Formula & Symmetry & System & Theory & Remark & Result \\
\hline
4H-carborundum & - & C-on-Si antisite complexed with an interstitial N atom & hybrid DFT (HSE06) & the host may rearrange around C_Si–N_i(+3); C_Si–N_i can rearrange into a lower defect; shallow levels aren't counted & highest stable charge 3 e \\
monoclinic ZrO2 & P21/c & Ti on Zr's site next to interstitial O & hybrid DFT (HSE06) & shallow levels aren't counted & highest stable charge 2 e \\
diamond cubic elemental silicon & - & substitutional In complexed with substitutional Se & hybrid DFT (HSE06) & shallow levels aren't counted & highest stable charge 1 e; lowest stable charge 0 e \\
wurtzite GaN & P63mc & Cd on Ga's site next to a vacancy of N & hybrid DFT (HSE06) & shallow levels aren't counted & highest stable charge 2 e; lowest stable charge 0 e \\
β-gallium sesquioxide & - & Fe incorporated on the Ga sublattice complexed with S incorporated on the O sublattice & hybrid DFT (HSE06) & Fe_Ga–S_O(+6) may not be converged; the host may rearrange around Fe_Ga–S_O(+6); shallow levels aren't counted & highest stable charge 6 e \\
indium gallium zinc oxide & P2/m & Al incorporated on the Zn sublattice complexed with an interstitial F atom, ordered alloy phase & hybrid DFT (HSE06) & the host may rearrange around Al_Zn–F_i(+1); shallow levels aren't counted & highest stable charge 1 e \\
m-hafnium(IV) oxide & - & La incorporated on the Hf sublattice complexed with an interstitial Li atom & hybrid DFT (HSE06) & shallow levels aren't counted & highest stable charge 2 e \\
wurtzite aluminium nitride & - & Si incorporated on the Al sublattice complexed with Zn incorporated on the Al sublattice & hybrid DFT (HSE06) & shallow levels aren't counted & highest stable charge 1 e; lowest stable charge 0 e \\
cubic diindium trioxide & - & missing O atom & hybrid DFT (HSE06) & shallow levels aren't counted & highest stable charge 2 e; lowest stable charge 1 e \\
zircon (ZrSiO$_4$) & - & P incorporated on the Si sublattice & hybrid DFT (HSE06) & shallow levels aren't counted & highest stable charge 1 e \\
α-quartz SiO2 & P3221 & As on Si's site next to P on Si's site & hybrid DFT (HSE06) & shallow levels aren't counted & highest stable charge 2 e \\
anatase TiO2 & I41/amd & F on O's site next to Y on Ti's site & hybrid DFT (HSE06) & shallow levels aren't counted & highest stable charge 1 e; lowest stable charge 0 e \\
molybdenite (moly disulfide) & P6$_3$/mmc & Se incorporated on the S sublattice complexed with an interstitial H atom & hybrid DFT (HSE06) & shallow levels aren't counted & highest stable charge 1 e; lowest stable charge -1 e \\
α-Al2O3 & R-3c & Mg on Al's site next to a vacancy of Al & hybrid DFT (HSE06) & Mg_Al–v_Al(+2) can rearrange into a lower defect; the host may rearrange around Mg_Al–v_Al(+2); Mg_Al–v_Al can rearrange into a lower defect; shallow levels aren't counted & highest stable charge 2 e \\
hafnium zirconate & Pc & Al incorporated on the Zr sublattice complexed with a missing O atom, ordered alloy phase & hybrid DFT (HSE06) & shallow levels aren't counted & highest stable charge 2 e; lowest stable charge -3 e \\
diamond-cubic germanium & - & substitutional In complexed with substitutional N & hybrid DFT (HSE06) & shallow levels aren't counted & highest stable charge 0 e; lowest stable charge -1 e \\
rutile tin(IV) oxide & P4$_2$/mnm & Nb incorporated on the Sn sublattice complexed with Sb incorporated on the Sn sublattice & hybrid DFT (HSE06) & shallow levels aren't counted & highest stable charge 2 e; lowest stable charge 1 e \\
cubic cadmium(II) telluride & - & Ag incorporated on the Cd sublattice & hybrid DFT (HSE06) & shallow levels aren't counted & highest stable charge 0 e; lowest stable charge -1 e \\
hexagonal lanthanum sesquioxide & P$\bar{3}$m1 & Al incorporated on the La sublattice complexed with a missing O atom & hybrid DFT (HSE06) & shallow levels aren't counted & highest stable charge 2 e; lowest stable charge -2 e \\
hexagonal boron nitride & - & B-on-N antisite complexed with Mg incorporated on the B sublattice & hybrid DFT (HSE06) & B_N–Mg_B(+3) may not be converged; shallow levels aren't counted & highest stable charge 3 e \\
zinc-blende GaP & F-43m & O on P's site next to Zn on Ga's site & hybrid DFT (HSE06) & shallow levels aren't counted & highest stable charge 0 e; lowest stable charge -2 e \\
cubic zinc monosulfide & - & Cl incorporated on the S sublattice complexed with a missing S atom & hybrid DFT (HSE06) & shallow levels aren't counted & highest stable charge 3 e \\
MgO & Fm-3m & B on Mg's site next to a vacancy of Mg & hybrid DFT (HSE06) & shallow levels aren't counted & highest stable charge 2 e; lowest stable charge -1 e \\